DFT results

Within rev-vdW-DF2, the reaction SiH2I2* → SiH2I* + I* on Co/Si-terminated CoSi(100) precovered with 1.9 (EtCp) per nm² (1.56 nm² cell) (remark: the barrier may be too low, as DFT didn't follow the whole path) is found to have a d(I–Si) at the transition state for the bond being cleaved of 3.86 Å, an imaginary frequency of the transition state (magnitude, rigid slab) of 28 1/cm, a net Bader charge on the adsorbate in the activated complex of -0.44 e and a ΔZPE‡ (forward) of -0.02 eV.